{"compound": "polar o-Hf₀.₅Zr₀.₅O₂ with 3.12% of the cations replaced by Ca and 1.56% of the O sites left vacant as compensation", "system": "ε_biax = 0%, (001) film, one Zr₁₆Hf₁₅CaO₆₃ SQS, monodomain, axes: 1 long, 3 along P (P = 0 in fluorite)", "method": "r2SCAN+rVV10", "piezoelectric tensor component e33 at fixed internal coordinates [C/m2]": 0.60, "internal-relaxation part of the piezoelectric stress coefficient e33 [C/m2]": -1.98, "clamped-ion C33 [GPa]": 430}
{"compound": "amorphous SiO2 with 4.1 OH per nm²", "system": "tricarbonyl(2,3-dimethylbutadiene)ruthenium adsorbed on a full inhibitor layer of (dimethylamino)trimethylsilane (bound by SiMe3(NMe2) + H* → SiC3H9* + C2H7N; 2.8 per nm²), less one molecule per cell,, 1.45 nm² cell", "method": "HSE06-D3(BJ)//r2SCAN+rVV10", "remark": "not checked against measurements; one patch of a glass that a learned potential made; the slab has a lower form", "molecular adsorption energy (negative if bound) [eV]": -0.70}
{"compound": "Ti₃P", "space_group": "P4₂/n", "method": "rev-vdW-DF2", "remark": "not checked against measurements", "ΔfH at T = 298 K, harmonic, referenced to Ti(s) + black P [eV/atom]": -0.884}
{"compound": "aqueous complexation of [Cu(NH₃)₂(H₂O)₄]²⁺ by NH₃ yielding [Cu(NH₃)₃(H₂O)₂]²⁺ + 2 H₂O", "method": "ωB97M-V/C-PCM//B3LYP-D4 with no outer waters", "remark": "the same calculation in ωB97M-V/SMD missed its lab check", "log10 of the complex formation constant at 25 °C": 4.5}
{"compound": "freestanding (101)-oriented ZrO₂ thin film 8 cation layers thick, cut from the ferroelectric orthorhombic Pca2_1 phase", "system": "c-axis polarization, 5 H₂O added to each side of the slab, in-plane cell area 37 Å²", "method": "r2SCAN+rVV10", "remark": "not checked against measurements; it may have no barrier to the lower form; only metastable", "average net cation charge from Bader analysis in cation layer 1, counted from the face with positive bound charge [e]": 2.71, "average net cation charge from Bader analysis in cation layer 2, counted from the face with positive bound charge [e]": 2.68, "average net cation charge from Bader analysis in cation layer 3, counted from the face with positive bound charge [e]": 2.69, "average net cation charge from Bader analysis in cation layer 4, counted from the face with positive bound charge [e]": 2.68, "average net cation charge from Bader analysis in cation layer 5, counted from the face with positive bound charge [e]": 2.69, "average net cation charge from Bader analysis in cation layer 6, counted from the face with positive bound charge [e]": 2.68}
{"compound": "the gas-phase reaction MoO2Br2 + SiH3NHSiH3 → MoO(N(SiH3)2)(OH)Br2", "system": "second reactant: a molecular model of an imide bridge; surface modeled: silicon nitride", "method": "CCSD(T)//ωB97X-D3(BJ)", "remark": "not checked against measurements", "H(products) − H(reactants) at 298 K [kJ mol⁻¹]": 12.9}
{"compound": "freestanding HfO₂ membrane with (1̄11) faces and 6 cation layers, derived from the monoclinic P21/c polymorph", "system": "bare, doped with 1 Ta for Hf and 1 N for O per 44 Å² cell, dopants in the outermost cation layer", "method": "one-shot HSE06 on r2SCAN+rVV10 orbitals and geometries", "remark": "the same calculation in r2SCAN+rVV10 missed its lab check", "segregation energy from the film's middle (negative if favorable) [eV per Ta]": -0.457}
{"compound": "SiH3SiH2 adsorbed on Ru(0001) precovered with 1.9 acac per nm²", "system": "1.59 nm² cell, acac: acetylacetonate", "method": "rev-vdW-DF2", "remark": "this method missed its lab check on clean surfaces; an adsorbate has partly split; an adsorbed state may be short-lived; the clean surface's cell may differ in width", "shift in adsorption energy vs. the clean surface (positive if weaker) [eV]": 0.51}
{"compound": "aqueous half-reaction [VOF3(H2O)2] + H⁺ + e⁻ ⇌ [VF3(OH)(H2O)2]", "method": "r2SCAN-D4/SMD//B3LYP-D4 with 12 explicit outer waters", "remark": "the method's mean absolute error on like measurements is 0.30 V; a species often fell apart among outer waters", "standard reduction potential vs. SHE [V]": 0.25}
{"compound": "intermediate of the gas-phase reaction Ru(C2H5)Cp(CO)2 + SiCl(OSiH3)3 → RuCpCl(CO)2 + Si(OSiH3)3(CH2CH3)", "system": "singlet, whose only reacting bonds are the old Ru-C and the new Si-C; second reactant: a molecular model of a chloride; surface modeled: silica", "method": "ωB97X-D3(BJ)", "distance between the Si and C atoms that become bonded in the reaction [angstrom]": 1.89, "Mayer bond order (MBO) of the Si–C bond created during the reaction": 0.99}
{"compound": "InGaZnO₄ (amorphous, low density, 5.24 g/cm³)", "system": "O atom (bonded to 1 In, 1 Ga and 1 Zn; 3.77 Å from the defect) at interstitial H (charge -1; as a hydroxyl; nearest metals Zn at 2.5 Å, In at 2.5 Å, In at 2.6 Å, Zn at 2.6 Å and In at 3.6 Å)", "method": "LAK on r2SCAN geometries", "remark": "such values missed their lab check; a learned potential made the glass; metals trap two of the electrons, and in HSE06 such forms are almost never as stable as charge +1; includes a lasting rearrangement of the glass", "¹⁷O NMR quadrupolar coupling parameter C_Q [MHz]": 3.86}
{"compound": "Fe–Br pair (neutral atoms, isolated)", "system": "minimum-energy electronic state among those found", "method": "scalar-relativistic r2SCAN", "ε_HOMO(R = 2 Å) [eV]": -4.38}